First-principles data

With HISS, we obtain for a C dangling bond (backed by three Si, a C adatom over a second-layer C) near the interface of nitrided SiO2 on the polar faces of 4H-SiC (0.5 Å into the amorphous SiO2 from interface 1, the Si face, (0001), of 4H-SiC against nitrided SiO2, total charge +1, reaction: C-H + H in a bond of the channel → bare C + H2) (remark: one path at one site in one model; the bonds that change differ from those named; an end point may not be fully relaxed; the same calculation in HSE06 missed its lab check) an energy of the initial state relative to the neutral dangling bond alone, H2 in the gas and a hole at the valence edge of 4H-SiC of -2.82 eV.